{"formula": "cubic perovskite calcium hafnate", "sg": "Pm-3m, no. 221", "case": "at 3 GPa", "xc": "PBEsol", "mean electron mass [m_e]": 0.49}
{"formula": "SrCaAsCl", "sg": "Pmmm, no. 47", "xc": "r²SCAN", "lowest optical phonon at the zone centre (negative if imaginary) [cm⁻¹]": 50.38}